AsBIn4P2Sb2 [Cm, no. 8] | r2SCAN | ΔEf: -0.15 eV/atom
PdTaZn2 [P4/mmm, no. 123] | HSE06 | Debye characteristic temperature from elastic data: 295.5 K
ThSi2-type YSi2 [I41/amd], +1.5% biaxial strain in the (001) plane, other dimensions held | HSE06 (remark: without LO-TO splitting) | top zone-centre optical mode: 415 cm-1
K3S2Se2Ta [Fmm2, no. 42] | PBEsol | ε(0): 7.9